Simulation summary

| Crystal | Case | Theory | Remark | IIR per cell (E ⊥ surface) [km/mol] |
|---|---|---|---|---|
| otherwise H-terminated Si(110) | band of the torsion of SiH bonded to Ge (mixed with the bend of H bonded to two Si; one mode per cell) at the reacting site after the step SiH2Cl* → SiH* + HCl(g) (at two bonded surface atoms (Ge-SiH2Cl and Ge-H)), in-plane cell area of 1.3 nm² | r2SCAN+rVV10 | not checked against measurements; this method's intensities are noisy on Si and Ge, and weak ones by twofold or more; the product may have lower forms | 1.3 |